At the DFT-PBE level, La2YAl3O9 (Cmmm) (-1.6% biaxial strain in the (001) plane) shows a strain energy E_s of 6.887 meV atom⁻¹ and a mean in-plane stress σ_∥ (positive = tensile) of -6.460 GPa.

In the lab, MgO (periclase, Fm-3m) shows a bulk modulus of 163 GPa (adiabatic). At the SevenNet-0 (machine-learned potential) level, wurtzite MgO (P6₃mc, #186) shows a bulk modulus K of 109 GPa.

At the DFT-PBE level, a 2D sheet of Bi₂Te₃ shows a lowest zone-centre optic mode frequency (negative when imaginary) of 35.76 cm-1.

According to DFT (r2SCAN), PdCo₂Ge (Fm3̄m, #225) (on the lattice of Co2NiGe) has an electronic DOS in a window of about ±0.2 eV centered on the Fermi energy of 0.787 states/eV per atom, a Fermi-surface average of v_F of 3.673 10⁵ m/s, a DOS spin polarization near E_F of -56.48 % and a maximum local spin moment of 1.378 μB.

At the DFT (r2SCAN) level, Ti₅CN₄ (I4/m, #87) (+1.6% biaxial strain in the (001) plane) shows an atomic volume of 9.9 Å3/atom.

According to HSE06@PBE, ordered Cd₀.₅Zn₀.₅S (R3m, #160) (-0.8% uniaxial strain along [0001]) has a calculated minimum vertical band gap of 2.340 eV.

According to rev-vdW-DF2, Bi₂Sb₂Se₃Te₃ (Cm, #8) has an atomic volume of 31.7 Å3/atom.

At the DFT (LDA) level, PtCu2Al (R3m) shows an electronic DOS in a window of about ±0.2 eV centered on the Fermi energy of 0.244 states/eV per atom.